Calculated properties

Within PW91, MnFe2 in Fmmm, no. 69 (+1.5% shear strain between [001] and [100]) is found to have a density of states within about 0.2 eV of the Fermi level of 1.087 states/eV per atom, a mean Fermi velocity of 3.005 10⁵ m/s, a spin polarisation near the Fermi level of 51.67 %, a largest spin moment on one atom of 2.281 μB, an energy relative to the unstrained cell of 1.321 meV/atom and a shear stress of 2.015 GPa.
Within DFT-PBEsol, PbPtCo2O4 in P2/m is found to have a density of states within about 0.2 eV of the Fermi level of 0.270 states/eV per atom.
Within DFT-PBEsol, SnHgSeTe in R3m, no. 160 is found to have a density of states within about 0.2 eV of the Fermi level of 0.400 states/eV per atom and a mean Fermi velocity of 8.165 10⁵ m/s.
Pb2TiNbO6 in Amm2, no. 38 was studied in optB86b-vdW, where its density of states within about 0.2 eV of the Fermi level equals 0.278 states/eV per atom.
Within TPSS, Ta2NbSi6 in C222 is found to have a density of states within about 0.2 eV of the Fermi level of 0.372 states/eV per atom.
Within DFT-PBE, V4P in Pm-3m, no. 221 (remark: doubtful) is found to have a density of states within about 0.2 eV of the Fermi level of 1.608 states/eV per atom.
Within GFN1-xTB (tight binding), Si3CGe2 in P3m1, no. 156 is found to have a density of states within about 0.2 eV of the Fermi level of 0.072 states/eV per atom.
Au2Cu2InBi in I4mm, no. 107 was studied in DFT (LDA), where its density of states within about 0.2 eV of the Fermi level equals 0.341 states/eV per atom.
Within DFT (r2SCAN), LuLaCrGa6 in F-43m, no. 216 is found to have a density of states within about 0.2 eV of the Fermi level of 0.361 states/eV per atom, a spin polarisation near the Fermi level of 2.27 % and a largest spin moment on one atom of 2.877 μB.
TiTaNb2Rh4 in Amm2, no. 38 was studied in revPBE, where its density of states within about 0.2 eV of the Fermi level equals 0.475 states/eV per atom.
VSTe in P-3m1, no. 164 was studied in PBE+D3(BJ), where its density of states within about 0.2 eV of the Fermi level equals 0.606 states/eV per atom, its spin polarisation near the Fermi level equals -15.11 % and its largest spin moment on one atom equals 0.563 μB.
Within PBEsol+D3(BJ), AlBP2 in P-3m1 is found to have a density of states within about 0.2 eV of the Fermi level of 0.315 states/eV per atom.
An ultrathin sheet of W2Sn2STe7 was studied in rev-vdW-DF2, where its density of states within about 0.2 eV of the Fermi level equals 0.460 states/eV per atom.
Within WC, VW3 in Cmmm, no. 65 (+1% biaxial strain in the (001) plane) is found to have a density of states within about 0.2 eV of the Fermi level of 0.482 states/eV per atom.
Pd2Au in Cmcm (at 8 GPa) was studied in DFT (r2SCAN), where its density of states within about 0.2 eV of the Fermi level equals 1.093 states/eV per atom.
Within rev-vdW-DF2, CuGaO2 in Cmc2_1, no. 36 (+1.6% uniaxial strain along [001]) (remark: doubtful) is found to have a density of states within about 0.2 eV of the Fermi level of 0.169 states/eV per atom.
Within SCAN, PbSi3C4 in R3m is found to have a density of states within about 0.2 eV of the Fermi level of 0.276 states/eV per atom.
ErZn5 in P6/mmm, no. 191 (-0.5% uniaxial strain along [0001]) was studied in DFT-PBE (remark: doubtful: the cells may be in different spin or electronic states, so their differences needn't come from the stated change), where its density of states within about 0.2 eV of the Fermi level equals 2.015 states/eV per atom, its spin polarisation near the Fermi level equals -83.42 %, its largest spin moment on one atom equals 2.407 μB, its energy relative to the unstrained cell equals 40.66 meV/atom and its uniaxial stress, positive in tension equals -0.670 GPa.
Sc2CuSnN4 in P-6m2, no. 187 was studied in DFT-PBE, where its density of states within about 0.2 eV of the Fermi level equals 0.436 states/eV per atom.
Within DFT (r2SCAN), HfZrN in Cmmm is found to have a density of states within about 0.2 eV of the Fermi level of 0.413 states/eV per atom.
Within DFT (LDA), stannite Cu2FeSnS4 (+3% uniaxial strain along [110]) is found to have a density of states within about 0.2 eV of the Fermi level of 0.449 states/eV per atom, a spin polarisation near the Fermi level of -35.72 %, a largest spin moment on one atom of 2.801 μB, an energy relative to the unstrained cell of 3.548 meV/atom and a uniaxial stress, positive in tension of 2.038 GPa.
Fe2Co3Au3 in Pmmm, no. 47 (at 16 GPa) was studied in DFT-PBE, where its density of states within about 0.2 eV of the Fermi level equals 0.784 states/eV per atom, its spin polarisation near the Fermi level equals -63.12 % and its largest spin moment on one atom equals 2.921 μB.
rock-salt VC in Fm-3m (at 5 GPa) was studied in optB88-vdW, where its density of states within about 0.2 eV of the Fermi level equals 0.573 states/eV per atom and its mean Fermi velocity equals 4.581 10⁵ m/s.
Co2GeSi in P4/mmm, no. 123 was studied in DFT (LDA), where its density of states within about 0.2 eV of the Fermi level equals 0.682 states/eV per atom, its mean Fermi velocity equals 3.082 10⁵ m/s, its spin polarisation near the Fermi level equals -1.32 % and its largest spin moment on one atom equals 0.350 μB.
Pb2HgSeTe2 in I4mm, no. 107 was studied in DFT (r2SCAN), where its density of states within about 0.2 eV of the Fermi level equals 0.400 states/eV per atom.
Zr2Nb2CrC5 in R-3m, no. 166 was studied in DFT-PBEsol (remark: doubtful), where its density of states within about 0.2 eV of the Fermi level equals 0.614 states/eV per atom.
TiNb in P3m1, no. 156 was studied in TPSS, where its density of states within about 0.2 eV of the Fermi level equals 1.362 states/eV per atom.
Within DFT-PBE, Ru2MoSi6 in Immm, no. 71 is found to have a density of states within about 0.2 eV of the Fermi level of 0.261 states/eV per atom.
Within DFT (r2SCAN), TiH2 in I4/mmm (on the lattice of ZrH2) is found to have a density of states within about 0.2 eV of the Fermi level of 0.373 states/eV per atom and a mean Fermi velocity of 2.521 10⁵ m/s.
Within revTPSS, BaTi2HfO6 in P4/mmm, no. 123 is found to have a density of states within about 0.2 eV of the Fermi level of 0.465 states/eV per atom.
Within DFT-PBEsol, La2RuGaO6 in P4/mmm, no. 123 is found to have a density of states within about 0.2 eV of the Fermi level of 0.330 states/eV per atom, a spin polarisation near the Fermi level of -17.19 % and a largest spin moment on one atom of 0.294 μB.
Within DFT-PBE, VBiAl2O6 in R3 (on the lattice of ScBiAl2O6) is found to have a density of states within about 0.2 eV of the Fermi level of 0.541 states/eV per atom, a spin polarisation near the Fermi level of 100 % and a largest spin moment on one atom of 1.818 μB.